Computed values

TiPtAl [P63/mmc], -1.2% uniaxial strain along [11-20]
functional: PBEsol
remark: without LO-TO splitting
highest Γ-point phonon frequency: 354 1/cm

Al4 As2 Ga1 Sb3 [#160]
functional: PBEsol
remark: without LO-TO splitting
highest Γ-point phonon frequency: 355 1/cm

Ag1 Al1 In4 Te8 [#111]
functional: PET-OMAD-S (machine-learned potential)
remark: without LO-TO splitting
highest Γ-point phonon frequency: 309 1/cm

Ba3 Bi2 Sb2 Sr1 Zn2 [#6]
functional: HSE06
remark: without LO-TO splitting
highest Γ-point phonon frequency: 189 1/cm

As4 Cs1 K1 Mg4 Rb2 [#107]
functional: HSE06
remark: without LO-TO splitting
highest Γ-point phonon frequency: 309 1/cm

Ag1 Mg1 P1 [#129]
functional: PBEsol
remark: without LO-TO splitting
highest Γ-point phonon frequency: 331 1/cm

Ag2 Ge1 Hg1 S2 Te2 [#5]
functional: LDA
remark: without LO-TO splitting
highest Γ-point phonon frequency: 351 1/cm

Ca2 Hf1 Sb4 Ta1 [#10]
functional: HSEsol
remark: without LO-TO splitting
highest Γ-point phonon frequency: 218 1/cm

Al1 Lu1 S6 Y2 [#146], at the lattice parameters of Y₂ScAlS₆
functional: PBEsol
remark: without LO-TO splitting
highest Γ-point phonon frequency: 359 1/cm

Bi1 K2 Li4 Sb1 [#25], -0.75% axial strain in the [001] direction
functional: r2SCAN
remark: without LO-TO splitting
highest Γ-point phonon frequency: 392 1/cm

Ge1 Nb1 Ta1 [#69], +1% axial strain in the [001] direction
functional: PBEsol
remark: without LO-TO splitting
highest Γ-point phonon frequency: 305 1/cm

Ni2PdS4 [Cmmm]
functional: PBEsol
remark: without LO-TO splitting
highest Γ-point phonon frequency: 323 1/cm